DFT results

BiYCaSe4 in P2/m, n-type conduction / r2SCAN + spin-orbit coupling / Seebeck coefficient at 300 K (doping 1e+18 per cm³): -497 μV/K / Seebeck coefficient at 300 K (doping 1e+19 per cm³): -301 μV/K / Seebeck coefficient at 300 K (doping 1e+20 per cm³): -123 μV/K / Seebeck coefficient at 300 K (doping 1e+21 per cm³): -21 μV/K
Ba2GeAs2 in P21/c, at a temperature of 600 K / r2SCAN+rVV10 / median free path (heat carriers): 15 nm / median speed (heat carriers): 2.0 km/s / median lifetime (heat carriers): 6.6 ps
TiTa(PO4)3 in R3c / r²SCAN (remark: signs depend on the cell's orientation) / second-harmonic coefficient (d22): -0.71 pm/V / second-harmonic coefficient (d31): -0.68 pm/V / second-harmonic coefficient (d33): 0.58 pm/V
wurtzite MgTe in P63mc, electrons / r2SCAN + spin-orbit coupling / Seebeck coefficient at 300 K (doping 1e+18 per cm³): -286 μV/K / Seebeck coefficient at 300 K (doping 1e+19 per cm³): -115 μV/K / Seebeck coefficient at 300 K (doping 1e+20 per cm³): -81 μV/K / Seebeck coefficient at 300 K (doping 1e+21 per cm³): -52 μV/K
lead titanate (PbTiO3) in R-3 / r2SCAN+rVV10 / vibrational free energy (50 K): 60 meV/atom / vibrational free energy (100 K): 57 meV/atom / vibrational free energy (200 K): 45 meV/atom / vibrational free energy (298 K): 25 meV/atom / vibrational free energy (600 K): -74 meV/atom / vibrational free energy (1000 K): -261 meV/atom
Al2BaSiS6 in P1, at a temperature of 300 K / r²SCAN / median free path (heat carriers): 11 nm / median speed (heat carriers): 2.0 km/s / median lifetime (heat carriers): 5.2 ps
Ga7S10 in R32 / r²SCAN (remark: signs depend on the cell's orientation) / Pockels coefficient (r11): 0.45 pm/V / Pockels coefficient (r41): 0.36 pm/V
Ag2Sr2SeSF2 in P4mm / r²SCAN (remark: signs depend on the cell's orientation) / electrons' part of the Pockels coefficient (r33): -0.15 pm/V / electrons' part of the Pockels coefficient (r13): -0.19 pm/V / electrons' part of the Pockels coefficient (r51): -0.24 pm/V
SnCuLa3Se7 in P63, n-type conduction / r2SCAN + spin-orbit coupling / Seebeck coefficient at 600 K (doping 1e+18 per cm³): -623 μV/K / Seebeck coefficient at 600 K (doping 1e+19 per cm³): -426 μV/K / Seebeck coefficient at 600 K (doping 1e+20 per cm³): -234 μV/K / Seebeck coefficient at 600 K (doping 1e+21 per cm³): -65 μV/K
PdSrF4 in I4/mcm / r²SCAN (remark: By 300 K the gap moves by over half of itself, which is too much for a theory of second order) / mean electronic permittivity: 2.60 / mean static permittivity: 5.8 / mean polar phonon: 40 meV / mean phonon: 31 meV
B in Pnnm / r²SCAN / vibrational free energy (50 K): 129 meV/atom / vibrational free energy (100 K): 129 meV/atom / vibrational free energy (200 K): 128 meV/atom / vibrational free energy (298 K): 124 meV/atom / vibrational free energy (600 K): 88 meV/atom / vibrational free energy (1000 K): -5 meV/atom
Al2S3 in Cc, at 300 K / r²SCAN / frequency below which heat is carried in 100 nm grains (50%): 80 cm-1 / frequency below which heat is carried in 100 nm grains (90%): 181 cm-1
AgScS2O8 in C2/m, holes / HSE06 + spin-orbit coupling / Seebeck coefficient at 900 K (doping 1e+18 per cm³): 792 μV/K / Seebeck coefficient at 900 K (doping 1e+19 per cm³): 594 μV/K / Seebeck coefficient at 900 K (doping 1e+20 per cm³): 395 μV/K / Seebeck coefficient at 900 K (doping 1e+21 per cm³): 192 μV/K
Ag2InGaTe2Se2 in C2 / r2SCAN+rVV10 (remark: without LO-TO splitting) / highest zone-center phonon frequency: 228 cm-1
ScCuBaTeSe2 in Cmcm / r2SCAN+rVV10 and r2SCAN / electron Frohlich coupling: 1.73 / electron polaron binding: 39 meV / electron polaron mass: 1.1 m_e / hole Frohlich coupling: 1.28 / hole polaron binding: 28 meV / hole polaron mass: 0.51 m_e
orthorhombic SiAs2 in Pbam, electrons / HSE06 + spin-orbit coupling / highest power factor over relaxation time (with a coefficient of at least 100 microvolt per K, 300 K): 13 ×10¹⁰ W/(m K² s)